Formula; Space group; Case; Functional; Remark; Result
β-Si3N4(0001) with 6.0 NH2 and 6.0 NH per nm²; -; "etch step (*N)2SiF2 + NH3(g) → (*N)SiF2(NH2) + *NH (NH3 breaking the Si-N back bond; once the site has reacted with 1 HF; the site also has a dative bond to *NH2), 1.50 nm² cell"; ωB97M-V//r2SCAN+rVV10; not checked against measurements; reactant adsorption energy before reaction (negative means binding) -0.42 eV
clean monoclinic ZrO2(-111) slab; -; "surface O atom (bonded to 2 Zr, and to Mo of the adsorbate; 0.2 Å above the adsorbate-free surface's top heavy atom) beside intact adsorbed MoO2Cl2, surface concentration Γ = 0.75 nm⁻²"; HSE06 ΔSCF on r2SCAN+rVV10 geometries; "its lab check passed, but had no case like this; at best metastable, as a reacted form is lower"; "O 1s binding energy (referenced to the vacuum level of the adsorbate-free surface, calibrated to one measured line) 535.55 eV; ΔBE(O 1s) vs. the substrate peak 0.37 eV"
low-density a-InGaZnO4 (ρ = 5.53 g/cm³); -; "O atom (bonded to 2 In and 1 Ga; 2.56 Å from the defect) at interstitial H (charge +1; as a hydroxyl; nearest metals Zn at 2.3 Å, Zn at 2.4 Å, In at 2.5 Å, Ga at 2.7 Å and Ga at 3.4 Å)"; r²SCAN; "not checked against measurements; a learned potential made the glass; without the cell's charged background, about 0.2 eV higher per unit of positive charge; with the core hole its sign may differ"; "initial-state O 1s core-level shift (CLS) from the mean O binding energy in the defect-free film -0.41 eV; initial-state O 1s core-level binding energy shift relative to the same atom in the defect-free structure 0.05 eV"
amorphous In-Ga-Zn oxide (In:Ga:Zn = 1:1:2); -; "O atom (bonded to 2 In and 1 Zn; 3.69 Å from the defect) at an O vacancy holding one H (charge -1; as H on metal; the missing O was bonded to 2 In and 2 Zn; nearest metals In at 1.7 Å, Zn at 1.9 Å, Zn at 2.0 Å, Zn at 2.6 Å and Zn at 3.3 Å)"; LAK on r2SCAN geometries; "such values missed their lab check; a learned potential made the glass; it may ionize in a larger cell; metals trap two of the electrons, and in HSE06 such forms are almost never as stable as charge +1; includes a lasting rearrangement of the glass; the sign means little, as η is near 1"; ¹⁷O C_Q 2.69 MHz
reaction in which aqueous H2O2 oxidizes the silicon–silicon bond of the SiH2(OH)-Si(GeH3)3 cluster model for SiGe; -; 3 extra explicit H2O, [etchant] = 1 M, multistep oxidation pathway; PBE0-D3(BJ)/SMD//B3LYP-D4; "this method missed its lab check; in ωB97M-V/SMD it lies below a neighboring minimum, so is no barrier from that side"; "Gibbs free energy of the first transition state (Si-O bond formation and 2 H transfers) relative to the separated reactants at 25 °C 73.3 kJ mol⁻¹; Gibbs free energy of TS2 (2 H transfers) relative to the separated reactants at 25 °C 73.9 kJ mol⁻¹"
bare Ag(111) surface; -; ordered monolayer of the thiol C4H10S (R-SH → RS* + ½ H2, R = butyl), 4.63 molecules/nm², 1 per cell; optB88-vdW on rev-vdW-DF2 geometries; "not checked against measurements; without the metal adatoms that real thiolates bind"; average reaction energy per adsorbate (uncoated surface and gas as reference, negative = favourable) -1.11 eV
monoclinic gallium oxide; -; nearest-neighbor N_{O}–N_{O} pair, charge 0, at a 3-fold site of O, C2h symmetry, atom: the other of the defect's two N, with 1 N and 3 Ga as neighbours; r²SCAN; -; "ωE (stiffest axis, all other atoms clamped) 668 cm-1; single-atom vibrational frequency along the axis of intermediate stiffness with all other atoms frozen 666 cm-1; lowest vibrational wavenumber from the single-atom partial Hessian (all other atoms frozen) 625 cm-1"
the gas-phase reaction cyclo[C(CH2CH3)CH2CH2CH2CH2CH] → cyclo[C(CH2CH3)CHCH2CH2CHCH] + H2; -; -; r2SCAN-D4//PBE0-D3(BJ); the same calculation in ωB97M-V missed its lab check on main-group barriers; ΔH‡_298 (single step) 232.6 kJ mol⁻¹
molybdenum; Im-3m, cubic; under uniaxial tension along [111], all other stress components relaxed; r²SCAN; past the first instability in r2SCAN; "transverse strain along [1-10] at 22.5% tensile strain -5.9 %; transverse strain along [1-10] at 25% tensile strain -6.6 %; transverse strain along [1-10] at 27.5% tensile strain -7.2 %"
TaCl adsorbate on an ε-TaN(10-11) slab with N termination; -; -; RPBE//rev-vdW-DF2; the same calculation in rev-vdW-DF2 missed its lab check; formation energy w.r.t. Ta(s) + HCl(g) + H2(g) -1.11 eV
gas-phase addition pathway from MoO2Br2 + SiH4 to Mo(SiH3O)(OH)Br2; -; -; ωB97X-D3(BJ); -; "q(Mo) (Hirshfeld, reactant 1) 0.83 e; reacting H-Si bond distance in reactant 2 1.48 Å; Mayer bond order of the reacting H-Si bond in the second reactant 0.96"
an isolated pair of neutral Mn and Os atoms; -; lowest electronic state found, relative to the separate atoms; scalar-relativistic r2SCAN; not checked against measurements; "pair interaction energy at an interatomic distance of 0.7 Å 697.7 eV; pair interaction energy at an interatomic distance of 0.8 Å 389.3 eV; pair interaction energy at an interatomic distance of 0.9 Å 223.5 eV"
Ti vacancy in a stack of orthorhombic Hf0.5Zr0.5O2 between TiN(111) electrodes with 5.6 more O per nm²; -; at interface 1, in the electrode monolayer next to the oxide, with 3 N–defect and 3 O–defect bonds, 6.3×10¹³ cm⁻²; PBEsol; "one site in one model; not checked against measurements"; formation energy at the electrode's Fermi level (against hcp Ti) 1.92 eV
an adlayer of SiH3 on Ni/Si-terminated NiSi(010) (axes b < a < c); -; 1.16 nm² cell; RPBE//rev-vdW-DF2; "not checked against measurements; the surface itself rearranges; at best metastable in rev-vdW-DF2"; mean energy of formation per adsorbate from SiH4(g) and H2(g) at 8.7 per nm² 0.30 eV
Ir(EtCp) adsorbed on Al/Ir-terminated IrAl(110); -; -; optB88-vdW//rev-vdW-DF2; the same calculation in rev-vdW-DF2 missed its lab check; formation energy w.r.t. Ir(s) + CH4(g) + H2(g) 6.22 eV
bare Ru(0001); -; "bis(cyclopentadienyl)ruthenium adsorbed on a full inhibitor layer of butylphosphonic acid (bound by BuPO3H2 → PC4H10O3* + ½ H2; 5.7 per nm²), 1.57 nm² cell, gas at 10 Pa"; transition-state theory on optB88-vdW//r2SCAN+rVV10; "not checked against measurements; the reference layer relaxed to a lower form; with estimated vibrations"; base-10 logarithm of the equilibrium fractional coverage of the intact adsorbate at 250 °C, without reactions -5.2